Simulation summary

According to PBE0-D3(BJ)//ωB97X-D3(BJ), the gas-phase dissociative ionization e⁻ + (SiMeCl2)2 → SiMeCl2⁺ + SiMeCl2 + 2 e⁻ (parent molecule: 1,1,2,2-tetrachloro-1,2-dimethyldisilane) (remark: not checked against measurements) has a thermochemical threshold energy at 0 K of 10.59 eV.

At the rev-vdW-DF2 level, WO(N(CH₃)₂)(ads) on W(110) shows a net Bader charge on the adsorbate of -0.84 e, a work function change on adsorption (one adsorbate per 1.14 nm²) of -0.68 eV and a highest harmonic wavenumber of the adsorbate of 2992 cm-1.

According to TASK on r2SCAN geometries, InGaZnO4 (R3m) with Sn on 6.25% of the Ga sites (7.7×10²⁰ cm⁻³) (crystal with Ga and Zn in separate layers, periodic array of neutral dopants, at the undoped r2SCAN lattice, no spin-orbit coupling) (remark: not checked against measurements) has a Fermi level above the conduction band edge (undoped host with as many electrons in rigid bands) of 0.918 eV and a density of states at the Fermi level (undoped host with as many electrons in rigid bands) of 1.5e+21 per eV per cm³.

At the r2SCAN-D4/SMD//B3LYP-D4 level, the aqueous cleavage of the Si-N bond of Si(OH)3-NH2 (a cluster model of silicon nitride) by water (helped by H2PO4⁻) (3 further explicit waters, etchant at 1 mol/L, associative path) (remark: this method missed its lab check; the change with temperature is unreliable; ωB97M-V's Si-N barriers are far below those from measured etch rates) shows a log10 of the Eyring rate per bond in s⁻¹ (80 °C, 1 mol/L of etchant) of 10.2 and a log10 of the Eyring rate per bond in s⁻¹ (160 °C, 1 mol/L of etchant) of 8.8.

According to optB88-vdW//PBE0-D3(BJ), the gas-phase reaction cyclo[C(CH(CH3)2)CH2CH2C(CH3)CHCH] → cyclo[C(C(CH3)2)CH2CHC(CH3)CHCH] + H2 (remark: the same calculation in ωB97M-V missed its lab check on main-group barriers) has an activation enthalpy at 298 K (one step) of 389.2 kJ/mol.

At the DFT (LDA) level, anatase TiO2 with 4 interstitial H and 1 Ti vacancy in 8 formula units (most stable configuration found, fully relaxed cell, P1 symmetry, ideal anatase axes with a ≤ b) (remark: the same calculation in r2SCAN+rVV10 missed its lab check) shows a soft-mode frequency along a of 271 cm-1, a soft-mode frequency along b of 155 cm-1, a soft-mode frequency along c of 367 cm-1, a soft-mode share of the ionic permittivity along a of 0.13, a soft-mode share of the ionic permittivity along b of 0.16 and a soft-mode share of the ionic permittivity along c of 0.13.

At the transition-state theory on r2SCAN+rVV10 level, the reaction Ru(PhEt)(Et-chd·H)* + H2 → RuH(PhEt)* + Et-chd·H2 on Cu2O(100) with 5.6 bridging OH per nm² (a model of copper's native oxide), carrying the product of O-H* + Ru(PhEt)(Et-chd) → O-Ru(PhEt)(Et-chd·H)* (A = 1.43 nm², P = 10 Pa) (remark: not checked against measurements; a lower path may exist; a spin crossing wasn't calculated; an unconfirmed saddle; its electronic state is in doubt; the path was followed in a higher electronic state; the saddle may be that of another motion; with estimated vibrations) shows a log10 of the prefactor of the reaction from the adsorbed state in s⁻¹ (250 °C) of 11.4 and a log10 of the rate constant of the reaction from the adsorbed state in s⁻¹ (250 °C) of 2.0.

According to PBEsol on HSE06 geometries, Ir on Si's site in α-quartz SiO2 in P3221 (charge 0, spin 3/2, about C1 symmetry, nucleus: Si with 4 O at 1.61 to 1.62 Å, 3.19 Å from the atom with the most spin) (remark: the isotropic part lacks core polarization) has an isotropic ²⁹Si hyperfine coupling a of -5.14 MHz and an axial ²⁹Si hyperfine coupling b (A∥ = a + 2b) of -0.78 MHz.

At the hybrid DFT (HSE06) level, Er_Y in YAG (Al₅Y₃O₁₂) in Ia3̄d (remark: this charge state isn't settled) shows a distance from the Er atom to its nearest neighbour, O (charge +2) of 2.26 Å, a displacement of the Er atom from the lattice site (charge +2) of 0.24 Å, a distance from the Er atom to its nearest neighbour, O (charge 0) of 2.32 Å and a displacement of the Er atom from the lattice site (charge 0) of 0.00 Å.

At the ωB97M-V with measured sublimation enthalpies and rev-vdW-DF2's formation energy of the solid level, the reaction Ti(CH3)Cl3(g) + 3 Al(CH3)3(g) → Al3Ti(s) + 7/2 C2H6(g) + 3 CH3Cl(g) (remark: this method missed its lab check) shows a reaction enthalpy at 298 K of 0.62 eV.

According to DFT (LDA), magnesium-doped HfO₂ in the polar Pca2_1 phase, Mg on 3.12% of cation sites with compensating V_O on 1.56% of O sites (in-plane lattice fixed to the polar phase's (001) plane at 0% biaxial strain, most stable orientation of this phase, one Hf₃₁MgO₆₃ special quasirandom structure) (remark: not checked against measurements) has an energy relative to the polar Pca21 film of 0.0 meV per formula unit.

According to a collision-limit estimate on CCSD(T)//PBE0-D3(BJ), the gas-phase reaction TaF4(SH) → TaF4 + SH (remark: not checked against measurements) has a log10 of an upper bound on the high-pressure rate constant in s⁻¹ (200 °C) of -18.4, a log10 of an upper bound on the high-pressure rate constant in s⁻¹ (300 °C) of -12.1 and a log10 of an upper bound on the high-pressure rate constant in s⁻¹ (400 °C) of -7.7.

At the LAK on r2SCAN geometries level, an O atom (neighbours Ga at 1.85 Å (which has 3 O), Zn at 1.97 Å (4 O), Zn at 2.03 Å (4 O), Zn at 2.20 Å (5 O); 2.97 Å from the defect) at an O vacancy (charge +1; the missing O was bonded to 1 Ga and 3 Zn; nearest metals Ga at 1.5 Å, Zn at 1.9 Å, Zn at 2.2 Å, Zn at 2.3 Å and Zn at 3.4 Å) in amorphous gallium zinc oxide with an atomic Ga:Zn ratio of 1:5 (remark: a learned potential made the glass; this form is never the stable one in HSE06) shows a net s spin on the atom (in its PAW sphere) of 0.003 electrons and a net p spin on the atom (in its PAW sphere) of 0.073 electrons.

At the ωB97M-V//r2SCAN+rVV10 level, GaMe3 adsorbed on hydroxylated hexagonal La2O3(0001), with 10.0 OH per nm² (intact molecule, surface coverage 0.83 nm^-2) (remark: not checked against measurements; one of several forms of this termination; the surface is metastable, as it has a lower form; a bond of the surface opens) shows an adsorption energy (negative if bound) of -1.64 eV.

According to HSE06//r2SCAN+rVV10, HF-modified AlN(0001) (8.0 HF adsorbed per nm², top Al initially 75% NH₂-capped and 25% NH₃-capped) (1.00 nm² supercell) (remark: the polar slab has an unscreened field) has a highest occupied level of the slab's upper half (relative to vacuum) of -6.34 eV.

According to rev-vdW-DF2, the reaction cyclo[CH(O)CH2CHCHCHCH]* + O* → cyclo[CH(O)CHCHCHCHCH]* + OH* on Rh(111) (remark: a lower path, on which other bonds change too, may exist) has a C-H distance in the transition state (breaking bond) of 1.38 Å, a H-O distance in the transition state (forming bond) of 1.23 Å, a magnitude of the transition state's imaginary frequency (rigid slab) of 1411 cm-1, a net Bader charge on the adsorbate in the transition state of -1.10 e and a zero-point correction to the forward barrier of -0.17 eV.